We ran DD-RSH-CAM on Na$_\text{B}$ in cubic boron monoarsenide [No. 216] and found that its Na–As nearest-neighbour bond length for charge +1 is 2.41 Å, its displacement of Na from the lattice site in charge state +1 is 1.33 Å, its Na–As nearest-neighbour bond length for charge 0 is 2.37 Å, its displacement of Na from the lattice site in charge state 0 is 0.81 Å, its Na–B nearest-neighbour bond length for charge -1 is 2.33 Å and its displacement of Na from the lattice site in charge state -1 is 1.65 Å.
When Na$_\text{Al}$ in CuAu-ordered GaAlAs$_2$ [No. 115] (ordered phase of the alloy) is calculated with HSE06 (remark: this charge state isn't settled), the Na–As nearest-neighbour bond length for charge +1 is 2.72 Å and the displacement of Na from the lattice site in charge state +1 is 0.37 Å.
When Na$_\text{i}$ in monoclinic diarsenic triselenide [No. 14] is calculated with r²SCAN+rVV10 (remark: this charge state isn't settled), the Na–As nearest-neighbour bond length for charge -1 is 2.75 Å.